First-principles data

According to LAK on r²SCAN geometries, an O atom (bonded to 1 Ga and 3 Zn; 2.53 Å from the defect) at an O vacancy holding two H (charge 0; as two H on metals; the missing O was bonded to 1 In, 1 Ga and 2 Zn; nearest metals Ga at 1.8 Å, Zn at 2.0 Å, In at 2.2 Å, Zn at 2.3 Å and In at 3.6 Å) in amorphous InGaZnO4 (cooled at 270 K/ps) (remark: such values missed their lab check; a learned potential made the glass; the sign means little, as η is near 1) has a nuclear quadrupole coupling constant C_Q of ¹⁷O of -2.06 MHz.